Simulation summary

hybrid DFT (HSE06) run on Ga3PtBa, (100)-oriented film, about 11 Å thick finished: density of states N(E) averaged over approximately EF ± 0.2 eV = 0.515 states/eV per atom
DFT (PBEsol) run on Cu2AgCo (11-20) [R3m], 6.5 Å film finished: density of states N(E) averaged over approximately EF ± 0.2 eV = 0.704 states/eV per atom, electron spin polarization in an energy window around EF = -53.89 %, maximum site-projected spin moment = 1.836 μB
r²SCAN+rVV10 run on FeMnAs (10-10) [P-62m], 16.1 Å film finished: density of states N(E) averaged over approximately EF ± 0.2 eV = 0.367 states/eV per atom, electron spin polarization in an energy window around EF = 30.69 %, maximum site-projected spin moment = 3.752 μB
hybrid DFT (HSE06) run on AlZn2La3 (110) [P4/mmm], 5.2 Å film (remark: doubtful) finished: density of states N(E) averaged over approximately EF ± 0.2 eV = 0.597 states/eV per atom
r²SCAN+SOC run on Co4Mn [I4/m] finished: density of states N(E) averaged over approximately EF ± 0.2 eV = 0.667 states/eV per atom, maximum site-projected spin moment = 3.496 μB, maximum magnitude of the site-projected orbital moment = 0.073 μB
optB88-vdW run on Cu2Pt3Mo [P4/mmm] finished: density of states N(E) averaged over approximately EF ± 0.2 eV = 0.616 states/eV per atom
DFT-LDA run on Pd7Pt3 (100) [C2/m], 20.6 Å film finished: density of states N(E) averaged over approximately EF ± 0.2 eV = 2.053 states/eV per atom
DFT-LDA run on SnLaO (100) [P4/nmm], 4.0 Å film (remark: doubtful) finished: density of states N(E) averaged over approximately EF ± 0.2 eV = 0.241 states/eV per atom
hybrid DFT (HSE06) run on Ni4TiP2 (001) [P42/mnm], 7.0 Å film finished: density of states N(E) averaged over approximately EF ± 0.2 eV = 0.503 states/eV per atom
DFT-LDA run on GaAuZr, (110)-oriented film, about 13 Å thick, with Tl for the outermost Ga finished: density of states N(E) averaged over approximately EF ± 0.2 eV = 0.653 states/eV per atom
DFT (PBEsol) run on Mo2Y2Ge2C, (100)-oriented film, about 9 Å thick (on the ordered crystal's own axes), with Cr for the outermost Mo finished: density of states N(E) averaged over approximately EF ± 0.2 eV = 0.673 states/eV per atom, electron spin polarization in an energy window around EF = 17.96 %, maximum site-projected spin moment = 2.328 μB
DFT (PBEsol) run on Nb3V [Fm-3m] finished: density of states N(E) averaged over approximately EF ± 0.2 eV = 1.624 states/eV per atom, ⟨vF⟩ = 4.446 10⁵ m/s
TM run on BaAu2GaGe [P4/nmm] finished: density of states N(E) averaged over approximately EF ± 0.2 eV = 0.462 states/eV per atom
DFT (PBEsol) run on Ti4AuInC2 [P-6m2], (11-20) surface, 7.7 Å film finished: density of states N(E) averaged over approximately EF ± 0.2 eV = 0.758 states/eV per atom
v2-sregTM run on WNbTa2C4 [P4mm] finished: density of states N(E) averaged over approximately EF ± 0.2 eV = 0.353 states/eV per atom
PBEsol+D3+SOC run on Sn2In2Ag5 (010) [P-1], 10.1 Å film (remark: doubtful) finished: density of states N(E) averaged over approximately EF ± 0.2 eV = 0.275 states/eV per atom